{"formula": "O vacancy with added 2 H near the interface of SiO2 on Si(001) (model 3)", "case": "in the amorphous SiO₂, 1.8 Å away from interface 1", "xc": "HSE06", "remark": "one site in one model; its depth differs with its charge; not checked against measurements", "binding energy (positive if bound) relative to 2 separate atoms of interstitial H 5.4 Å into the amorphous SiO2 (Fermi level at the VBM of Si) [eV]": 1.63, "binding energy (positive if bound) relative to 2 separate atoms of interstitial H 5.4 Å into the amorphous SiO2 (Fermi level at mid-gap of Si) [eV]": 2.75, "binding energy (positive if bound) relative to 2 separate atoms of interstitial H 5.4 Å into the amorphous SiO2 (Fermi level at the CBM of Si) [eV]": 3.86}